Sn4P3 (R-3m); DFT (r2SCAN); unscreened plasma frequency: 4.65 eV; √⟨v_F²⟩: 8.58 ×10⁵ m/s; resistivity–mean free path product (ρλ): 20.7 ×10⁻¹⁶ Ω m²; ω_p,min: 3.60 eV; ω_p,max: 5.10 eV; ρλ along the most favorable axis: 17.7 ×10⁻¹⁶ Ω m²
Fe5Ti6 (Immm); DFT (r2SCAN); unscreened plasma frequency: 4.25 eV; √⟨v_F²⟩: 4.93 ×10⁵ m/s; resistivity–mean free path product (ρλ): 13.8 ×10⁻¹⁶ Ω m²; ω_p,min: 3.99 eV; ω_p,max: 4.64 eV; ρλ along the most favorable axis: 11.0 ×10⁻¹⁶ Ω m²
PtRuTa2 (P4/mmm); DFT (r2SCAN); unscreened plasma frequency: 6.97 eV; √⟨v_F²⟩: 6.45 ×10⁵ m/s; resistivity–mean free path product (ρλ): 6.83 ×10⁻¹⁶ Ω m²; ω_p,min: 6.89 eV; ω_p,max: 7.12 eV; ρλ along the most favorable axis: 6.75 ×10⁻¹⁶ Ω m²
Y6GaAs2Se3 (C2/m); DFT (r2SCAN); unscreened plasma frequency: 3.03 eV; √⟨v_F²⟩: 5.71 ×10⁵ m/s; resistivity–mean free path product (ρλ): 32.6 ×10⁻¹⁶ Ω m²; ω_p,min: 2.77 eV; ω_p,max: 3.18 eV; ρλ along the most favorable axis: 29.0 ×10⁻¹⁶ Ω m²
RuNiCr2 (P4/mmm); DFT (r2SCAN); unscreened plasma frequency: 5.76 eV; √⟨v_F²⟩: 3.76 ×10⁵ m/s; resistivity–mean free path product (ρλ): 6.26 ×10⁻¹⁶ Ω m²; ω_p,min: 5.50 eV; ω_p,max: 6.24 eV; ρλ along the most favorable axis: 5.33 ×10⁻¹⁶ Ω m²
Hf5Ge4 (P6_3/mcm); DFT (r2SCAN); unscreened plasma frequency: 3.30 eV; √⟨v_F²⟩: 4.63 ×10⁵ m/s; resistivity–mean free path product (ρλ): 22.0 ×10⁻¹⁶ Ω m²; ω_p,min: 2.63 eV; ω_p,max: 4.35 eV; ρλ along the most favorable axis: 14.1 ×10⁻¹⁶ Ω m²
MoV2 (Fmmm); DFT (r2SCAN); unscreened plasma frequency: 7.22 eV; √⟨v_F²⟩: 5.22 ×10⁵ m/s; resistivity–mean free path product (ρλ): 5.31 ×10⁻¹⁶ Ω m²; ω_p,min: 6.93 eV; ω_p,max: 7.69 eV; ρλ along the most favorable axis: 4.73 ×10⁻¹⁶ Ω m²
La4Pd12Al (Im-3m); DFT (r2SCAN); unscreened plasma frequency: 3.15 eV; √⟨v_F²⟩: 5.65 ×10⁵ m/s; resistivity–mean free path product (ρλ): 33.8 ×10⁻¹⁶ Ω m²
TiWB4 (Immm); DFT (r2SCAN); unscreened plasma frequency: 6.89 eV; √⟨v_F²⟩: 7.09 ×10⁵ m/s; resistivity–mean free path product (ρλ): 7.67 ×10⁻¹⁶ Ω m²; ω_p,min: 6.23 eV; ω_p,max: 7.30 eV; ρλ along the most favorable axis: 6.67 ×10⁻¹⁶ Ω m²
Ti2IrPtCu2In2 (P-4m2); DFT (r2SCAN); unscreened plasma frequency: 2.92 eV; √⟨v_F²⟩: 2.81 ×10⁵ m/s; resistivity–mean free path product (ρλ): 17.0 ×10⁻¹⁶ Ω m²; ω_p,min: 2.82 eV; ω_p,max: 2.97 eV; ρλ along the most favorable axis: 16.4 ×10⁻¹⁶ Ω m²
RhTiSrP2 (I-4m2); DFT (r2SCAN); unscreened plasma frequency: 2.92 eV; √⟨v_F²⟩: 3.96 ×10⁵ m/s; resistivity–mean free path product (ρλ): 23.3 ×10⁻¹⁶ Ω m²; ω_p,min: 1.54 eV; ω_p,max: 3.40 eV; ρλ along the most favorable axis: 17.3 ×10⁻¹⁶ Ω m²
Sr2ScAu4Ga3 (P-4m2); DFT (r2SCAN); unscreened plasma frequency: 3.69 eV; √⟨v_F²⟩: 5.10 ×10⁵ m/s; resistivity–mean free path product (ρλ): 19.1 ×10⁻¹⁶ Ω m²; ω_p,min: 2.54 eV; ω_p,max: 4.15 eV; ρλ along the most favorable axis: 15.1 ×10⁻¹⁶ Ω m²
IrNiW (Imm2); DFT (r2SCAN); unscreened plasma frequency: 5.34 eV; √⟨v_F²⟩: 4.85 ×10⁵ m/s; resistivity–mean free path product (ρλ): 8.88 ×10⁻¹⁶ Ω m²; ω_p,min: 3.14 eV; ω_p,max: 7.22 eV; ρλ along the most favorable axis: 4.97 ×10⁻¹⁶ Ω m²
Ti3Co2Au (P4/mmm); DFT (r2SCAN); unscreened plasma frequency: 4.11 eV; √⟨v_F²⟩: 3.61 ×10⁵ m/s; resistivity–mean free path product (ρλ): 11.4 ×10⁻¹⁶ Ω m²; ω_p,min: 3.36 eV; ω_p,max: 4.44 eV; ρλ along the most favorable axis: 9.76 ×10⁻¹⁶ Ω m²
RuSbTe (Pmn2_1); DFT (r2SCAN); unscreened plasma frequency: 2.83 eV; √⟨v_F²⟩: 3.84 ×10⁵ m/s; resistivity–mean free path product (ρλ): 24.1 ×10⁻¹⁶ Ω m²; ω_p,min: 2.49 eV; ω_p,max: 3.13 eV; ρλ along the most favorable axis: 18.5 ×10⁻¹⁶ Ω m²
Tl8Po3 (C2/m); r2SCAN+rVV10; unscreened plasma frequency: 2.73 eV; √⟨v_F²⟩: 6.12 ×10⁵ m/s; resistivity–mean free path product (ρλ): 42.3 ×10⁻¹⁶ Ω m²; ω_p,min: 2.06 eV; ω_p,max: 3.17 eV; ρλ along the most favorable axis: 32.3 ×10⁻¹⁶ Ω m²
Ga2Mn3CrC2 (P3m1); DFT (r2SCAN); unscreened plasma frequency: 1.76 eV; √⟨v_F²⟩: 2.18 ×10⁵ m/s; resistivity–mean free path product (ρλ): 44.0 ×10⁻¹⁶ Ω m²; ω_p,min: 0.84 eV; ω_p,max: 2.07 eV; ρλ along the most favorable axis: 32.1 ×10⁻¹⁶ Ω m²
BaMg2PtGa (P4/mmm); DFT (r2SCAN); unscreened plasma frequency: 2.51 eV; √⟨v_F²⟩: 4.68 ×10⁵ m/s; resistivity–mean free path product (ρλ): 42.1 ×10⁻¹⁶ Ω m²; ω_p,min: 2.50 eV; ω_p,max: 2.53 eV; ρλ along the most favorable axis: 36.9 ×10⁻¹⁶ Ω m²
Ga4PdIrSc2 (Amm2); DFT (r2SCAN); unscreened plasma frequency: 4.35 eV; √⟨v_F²⟩: 4.95 ×10⁵ m/s; resistivity–mean free path product (ρλ): 13.6 ×10⁻¹⁶ Ω m²; ω_p,min: 3.72 eV; ω_p,max: 5.05 eV; ρλ along the most favorable axis: 10.1 ×10⁻¹⁶ Ω m²
LaPO (Cmcm); DFT (r2SCAN); unscreened plasma frequency: 3.49 eV; √⟨v_F²⟩: 6.97 ×10⁵ m/s; resistivity–mean free path product (ρλ): 34.0 ×10⁻¹⁶ Ω m²; ω_p,min: 0.29 eV; ω_p,max: 5.64 eV; ρλ along the most favorable axis: 14.7 ×10⁻¹⁶ Ω m²
GaCoMnTi (Pmmm); DFT (r2SCAN); unscreened plasma frequency: 1.91 eV; √⟨v_F²⟩: 2.66 ×10⁵ m/s; resistivity–mean free path product (ρλ): 38.4 ×10⁻¹⁶ Ω m²; ω_p,min: 1.64 eV; ω_p,max: 2.22 eV; ρλ along the most favorable axis: 29.4 ×10⁻¹⁶ Ω m²
ZrTiRu (Imma); DFT (r2SCAN); unscreened plasma frequency: 3.00 eV; √⟨v_F²⟩: 2.40 ×10⁵ m/s; resistivity–mean free path product (ρλ): 14.7 ×10⁻¹⁶ Ω m²; ω_p,min: 2.67 eV; ω_p,max: 3.18 eV; ρλ along the most favorable axis: 13.8 ×10⁻¹⁶ Ω m²
Zn3Cu2Zr (P6_3/mmc); DFT (r2SCAN); unscreened plasma frequency: 4.46 eV; √⟨v_F²⟩: 5.46 ×10⁵ m/s; resistivity–mean free path product (ρλ): 15.1 ×10⁻¹⁶ Ω m²; ω_p,min: 3.71 eV; ω_p,max: 4.79 eV; ρλ along the most favorable axis: 13.1 ×10⁻¹⁶ Ω m²
Ru3FeZr4 (P4/mmm); DFT (r2SCAN); unscreened plasma frequency: 3.67 eV; √⟨v_F²⟩: 4.91 ×10⁵ m/s; resistivity–mean free path product (ρλ): 20.0 ×10⁻¹⁶ Ω m²; ω_p,min: 2.73 eV; ω_p,max: 4.05 eV; ρλ along the most favorable axis: 16.4 ×10⁻¹⁶ Ω m²
TiHf2As3 (P-3m1); DFT (r2SCAN); unscreened plasma frequency: 3.58 eV; √⟨v_F²⟩: 4.71 ×10⁵ m/s; resistivity–mean free path product (ρλ): 19.8 ×10⁻¹⁶ Ω m²; ω_p,min: 3.50 eV; ω_p,max: 3.73 eV; ρλ along the most favorable axis: 17.9 ×10⁻¹⁶ Ω m²
La2ZrIrP2O2 (P-4m2); DFT (r2SCAN); unscreened plasma frequency: 2.61 eV; √⟨v_F²⟩: 5.22 ×10⁵ m/s; resistivity–mean free path product (ρλ): 38.6 ×10⁻¹⁶ Ω m²; ω_p,min: 0.37 eV; ω_p,max: 3.18 eV; ρλ along the most favorable axis: 26.0 ×10⁻¹⁶ Ω m²
In3Ag2Ba3 (C2/m); DFT (r2SCAN); unscreened plasma frequency: 2.99 eV; √⟨v_F²⟩: 4.21 ×10⁵ m/s; resistivity–mean free path product (ρλ): 25.2 ×10⁻¹⁶ Ω m²; ω_p,min: 2.01 eV; ω_p,max: 3.76 eV; ρλ along the most favorable axis: 16.2 ×10⁻¹⁶ Ω m²
Rh2Mn4As3 (Amm2); DFT (r2SCAN); unscreened plasma frequency: 2.45 eV; √⟨v_F²⟩: 3.09 ×10⁵ m/s; resistivity–mean free path product (ρλ): 28.2 ×10⁻¹⁶ Ω m²; ω_p,min: 1.59 eV; ω_p,max: 3.38 eV; ρλ along the most favorable axis: 15.8 ×10⁻¹⁶ Ω m²
Al5Ni (P4/mmm); DFT (r2SCAN); unscreened plasma frequency: 7.39 eV; √⟨v_F²⟩: 9.42 ×10⁵ m/s; resistivity–mean free path product (ρλ): 9.04 ×10⁻¹⁶ Ω m²; ω_p,min: 5.76 eV; ω_p,max: 8.08 eV; ρλ along the most favorable axis: 7.87 ×10⁻¹⁶ Ω m²
Ga3In2Zn (Cm); DFT (r2SCAN); unscreened plasma frequency: 8.24 eV; √⟨v_F²⟩: 13.0 ×10⁵ m/s; resistivity–mean free path product (ρλ): 9.76 ×10⁻¹⁶ Ω m²; ω_p,min: 6.72 eV; ω_p,max: 9.44 eV; ρλ along the most favorable axis: 7.84 ×10⁻¹⁶ Ω m²
Sc6As3P2Te (C2/m); DFT (r2SCAN); unscreened plasma frequency: 3.16 eV; √⟨v_F²⟩: 6.46 ×10⁵ m/s; resistivity–mean free path product (ρλ): 32.8 ×10⁻¹⁶ Ω m²; ω_p,min: 2.78 eV; ω_p,max: 3.49 eV; ρλ along the most favorable axis: 27.6 ×10⁻¹⁶ Ω m²
HfNi12Zn3 (P4/mmm); DFT (r2SCAN); unscreened plasma frequency: 3.47 eV; √⟨v_F²⟩: 2.88 ×10⁵ m/s; resistivity–mean free path product (ρλ): 14.3 ×10⁻¹⁶ Ω m²; ω_p,min: 2.41 eV; ω_p,max: 3.89 eV; ρλ along the most favorable axis: 11.3 ×10⁻¹⁶ Ω m²